DFT results

formula, symmetry, system, theory, remark, result
cubic Al₂Au, Fm3̄m, tin-for-gold substitution, PBEsol on r2SCAN geometries, not checked against measurements, "Sn impurity formation energy, referenced to bulk Sn and bulk Au 2.09 eV"
hexagonal TaN, P6̄2m, "bismuth-for-tantalum substitution, the lowest of the inequivalent sites", PBEsol on r2SCAN geometries, not checked against measurements; may not be converged with the cell's size, "Bi impurity formation energy, referenced to bulk Bi and bulk Ta 5.03 eV"
tetragonal AlTiN₂, I4₁/amd, "osmium-for-nitrogen substitution, an ordered alloy", optB86b-vdW on r2SCAN geometries, not checked against measurements, solution energy of Os relative to bulk Os and N₂ 10.08 eV
orthorhombic TiSi, Pnma, "tin-for-titanium substitution, rich limits set by the pure elements or spontaneous vacancies, ignoring other compounds", optB86b-vdW on r2SCAN geometries, not checked against measurements, "solution energy of Sn under Ti-rich conditions, relative to bulk Sn 4.65 eV; solution energy of Sn under Si-rich conditions, relative to bulk Sn 3.10 eV"
IrSi, Pnma, Bi on Ir's site, PBEsol on r2SCAN geometries, not checked against measurements, "Bi impurity formation energy, referenced to bulk Bi and bulk Ir 4.22 eV"